DFT results

Task: estimate the OFR2 result for V2CSb [P63/mmc].
Answer: density of states N(E) averaged over approximately E_F ± 0.2 eV 0.989 states/eV per atom

Task: estimate the rev-vdW-DF2 result for Sn2TiSe5Te [P3m1].
Answer: cell volume per atom 25.7 A^3/atom

Q: What does PBEsol give for Bi2TeO6 [Cmce, #64] (uniaxial strain ε = -1% along [010])?
A: The cell volume per atom is 13.3 A^3/atom.

Task: estimate the HSE06 result for CsKLaBiS4 [P2/m, #10].
Answer: cell volume per atom 30.3 A^3/atom

Q: What does HSE06 give for SrFeAl2 [P21/m, #11]?
A: The density of states N(E) averaged over approximately E_F ± 0.4 eV is 0.474 states/eV per atom and the highest spin moment of any atom is 2.959 μ_B.

Task: estimate the HSE03 result for Cd2InVAs4 [I-4, #82] (+0.75% biaxial strain parallel to (001)).
Answer: cell volume per atom 26.6 A^3/atom

In the lab, S (phase not stated) shows a density of 2 g/cm³ (293 K, roll sulfur).
Q: What does HSE06+D3 give for S [P3221, #154]?
A: The lattice parameter a is 8.030 Å, the c-axis lattice parameter is 4.326 Å, the density ρ is 1.983 g/cm3, the mean nearest-neighbour (NN) spacing is 2.041 Å, the minimum first-shell coordination distance d_min of S is 2.039 Å and the largest S–ligand distance in the first coordination shell is 2.045 Å.

Task: estimate the PBEsol result for In5AlP3Sb3 [Amm2, #38] (remark: without LO-TO splitting).
Answer: highest optical phonon frequency at Γ 295 cm⁻¹

Q: What does MACE-MPA-0 (machine-learned potential) give for rhombohedral perovskite BiAlO3 (+1% biaxial strain parallel to (10-10))?
A: The cell volume per atom is 11.8 A^3/atom.

Task: estimate the SevenNet-0 (machine-learned potential) result for Gd9ZnGa2 [Cmmm].
Answer: cell volume per atom 28.6 A^3/atom

Q: What does LDA give for C4H6N4O3S2 [P-1]?
A: The directionally averaged hole effective mass (harmonic mean) is 5.683 m_0.

Task: estimate the PBEsol result for Cu2ZnHfSe3Te [Cm, #8].
Answer: ΔH_f -0.50 eV/atom